AsSeBr (space group R3m)
functional: PET-OMat-S+D3(BJ) (machine-learned potential)
volume per atom: 25.9 Å3/atom

Al2GaInO6 (space group Cm, No. 8)
functional: DFT (LDA)
volume per atom: 10.5 Å3/atom

Au2InNi (space group P4/mmm, No. 123)
functional: r2SCAN+rVV10
volume per atom: 16.3 Å3/atom

As2In7P5 (space group R3m, No. 160)
functional: DFT-HSE06
remark: doubtful: it includes the strain energy of another functional's geometry
ΔHf: -0.33 eV per atom

IrLu (space group P63/mmc, No. 194), -1.2% uniaxial strain along [0001]
functional: DFT (LDA)
theoretical band gap: 0.00 eV

MoP4TaTi2 (space group Pmm2, No. 25)
functional: DFT (LDA)
volume per atom: 14.7 Å3/atom

AsNi5Te2 (space group I4/mmm, No. 139)
functional: HISS
DOS within ~0.2 eV of EF: 0.382 states/eV per atom

LuC8 (space group P6/mmm)
functional: DFT-PBEsol
volume per atom: 9.9 Å3/atom

3R-silver gallium oxide
functional: r2SCAN+D3(BJ)
maximum zone-centre vibrational frequency of the computational cell: 679.9 cm-1

NiPd2Zn (space group Fm-3m, No. 225)
functional: DFT-PBEsol
lowest optical phonon frequency at Γ (imaginary shown as negative): 156.5 cm-1

Ag2CaIn (space group Fm-3m, No. 225)
functional: r2SCAN-L
DOS within ~0.2 eV of EF: 0.437 states/eV per atom
mean Fermi velocity ⟨vF⟩: 7.985 10⁵ m/s

Cl3KRb2 (space group P-3m1, No. 164), on the lattice of Rb2KBr3
functional: DFT-PBEsol
theoretical smallest direct gap: 4.558 eV